DFT results

formula  symmetry  functional  result
calcium lead sulfide CaPbS2  P4/mmm  vdW-DF-cx  density 5.29 g/cm3; decomposition energy ΔEd (compound minus competing phases) 22 meV per atom
HfLi4Te2I4  P2/m  r²SCAN  density 5.03 g/cm3; decomposition energy ΔEd (compound minus competing phases) 89 meV per atom; crystal binding energy relative to isolated atoms 3.21 eV atom⁻¹